According to DFT (PBE), the point defect Nb<sub>Mo</sub> in β-molybdenum disilicide in P6<sub>2</sub>22 (site fraction 1/9) has a substitutional energy of -0.24 eV.
According to DFT (PBEsol), the point defect Hg<sub>Ga</sub> in rhombohedral InGaZnO<sub>4</sub> (IGZO) in R3m (site fraction 1/4) has a substitutional energy of 5.59 eV.
According to BLYP, the point defect Ge<sub>Al</sub> (next to 8 Al, 1 Ti and 3 W) in monoclinic TiWAl<sub>6</sub> in C2/m (site fraction 1/18) (remark: doubtful: it includes the strain energy of another functional's geometry) has a substitutional energy of 1.21 eV.
According to DFT (PBEsol), the point defect Li<sub>Mg</sub> in cubic Mg (magnesium metal) in Fm-3m (site fraction 1/27) has a substitutional energy of -0.06 eV.
At the PET-OMat-S (machine-learned potential) level, the point defect I<sub>Te</sub> in trigonal tellurium (1-in-27 doping, with +1.2% equibiaxial strain parallel to (0001)) (remark: doubtful: it includes the strain energy of another functional's geometry) shows a substitutional energy of 0.10 eV.
At the DFT (PBE) level, the point defect Al<sub>Ge</sub> in orthorhombic GeSi<sub>2</sub>N<sub>4</sub> in Imma (site fraction 1/4) (remark: doubtful: it includes the strain energy of another functional's geometry) shows a substitutional energy of -1.61 eV.
According to DFT (PBEsol), the point defect Ca<sub>Ba</sub> in cubic BaTaO<sub>3</sub> in Pm-3m (site fraction 1/8) (remark: doubtful: it includes the strain energy of another functional's geometry) has a substitutional energy of 0.79 eV.
According to DFT (r2SCAN), the point defect Cl<sub>Te</sub> (site 2 of 6) in a sheet of BiSb<sub>3</sub>Te<sub>6</sub> (site fraction 1/12) (remark: doubtful: it includes the strain energy of another functional's geometry) has a substitutional energy of -0.13 eV.
According to LAK, the point defect Ga<sub>Al</sub> in orthorhombic MgAlB<sub>4</sub> in Immm (site fraction 1/4) (remark: doubtful: it includes the strain energy of another functional's geometry) has a substitutional energy of 1.43 eV.
At the DFT-LDA level, Se substituting for P in Al3PSb2 in I-4m2 (1 in 5) (remark: doubtful: it includes the strain energy of another functional's geometry) shows a substitutional energy of 0.33 eV.
According to PBE+D3(BJ), Sb substituting for Si (site 2 of 2) in 4H-SiC in P63mc (1 in 16) (remark: doubtful: it includes the strain energy of another functional's geometry) has a substitutional energy of 5.49 eV.
At the vdW-DF-cx level, the point defect Cd<sub>Ga</sub> in tetragonal Sc<sub>2</sub>GaN<sub>3</sub> in I4/mmm (site fraction 1/5) (remark: doubtful: it includes the strain energy of another functional's geometry) shows a substitutional energy of 1.85 eV.
According to DFT (PBE), Hg substituting for Al in ScGaAlN3 in I4mm (under -2% of biaxial strain in the (001) plane, 1 in 5) (remark: doubtful: it includes the strain energy of another functional's geometry) has a substitutional energy of 6.80 eV.
At the DFT (PBE) level, the point defect Pb<sub>Al</sub> (site 1 of 2) in monoclinic Al<sub>4</sub>C<sub>3</sub> (aluminium carbide) in C2/m (1-in-16 doping, with +1.2% equibiaxial strain parallel to (11-20)) (remark: doubtful) shows a substitutional energy of 5.34 eV.
At the PBE+rVV10L level, the point defect Sb<sub>Mo</sub> in triclinic ordered W<sub>0.5</sub>Mo<sub>0.5</sub>Se<sub>2</sub> in P-1 (site fraction 1/4) (remark: doubtful: it includes the strain energy of another functional's geometry) shows a substitutional energy of 4.68 eV.
At the DFT (r2SCAN) level, the point defect P<sub>Te</sub> (3-fold site) in rhombohedral In<sub>3</sub>Te<sub>4</sub> in R-3m (site fraction 1/16) (remark: doubtful: it includes the strain energy of another functional's geometry) shows a substitutional energy of 1.04 eV.
According to DFT (PBEsol), the point defect Zr<sub>Hf</sub> in NaCl-type hafnium monocarbide (site fraction 1/16) (remark: doubtful) has a substitutional energy of 0.11 eV.
According to DFT (PBE), the point defect Zn<sub>Al</sub> (site 1 of 3) in rhombohedral Al<sub>2</sub>O<sub>3</sub> (aluminum oxide) in R-3 (site fraction 1/16) (remark: doubtful: it includes the strain energy of another functional's geometry) has a substitutional energy of 6.11 eV.
At the PET-OMat-S (machine-learned potential) level, the point defect Li<sub>Be</sub> (site 3 of 3) in monoclinic Be<sub>3</sub>Te<sub>2</sub>S in Cc (site fraction 1/18) shows a substitutional energy of -0.35 eV.
According to DFT (PBE), the point defect Nb<sub>Re</sub> in hexagonal ReO<sub>3</sub> (rhenium trioxide) in P6<sub>3</sub>22 (1-in-6 doping, with +1.5% equibiaxial strain parallel to (0001)) (remark: doubtful: it includes the strain energy of another functional's geometry) has a substitutional energy of -2.67 eV.
According to RPBE+D3, Pb substituting for Mg (site 2 of 3) in MgSi in P-1 (1 in 18) (remark: doubtful: it includes the strain energy of another functional's geometry) has a substitutional energy of 0.91 eV.
According to DFT (PBE), Si substituting for Ge (next to 3 Ag and 6 Y) in YAgGe in P31m (1 in 9) (remark: doubtful: it includes the strain energy of another functional's geometry) has a substitutional energy of 0.15 eV.
According to DFT-LDA, the point defect Cl<sub>S</sub> (next to 3 Ge and 3 Sc) in trigonal Sc<sub>2</sub>Ge<sub>2</sub>S<sub>5</sub> in P-3m1 (site fraction 1/20) (remark: doubtful: it includes the strain energy of another functional's geometry) has a substitutional energy of 0.66 eV.
At the DFT-LDA level, the point defect Zr<sub>Sc</sub> in trigonal ScCu<sub>2</sub>InO<sub>4</sub> in P-3m1 (site fraction 1/4) shows a substitutional energy of 1.18 eV.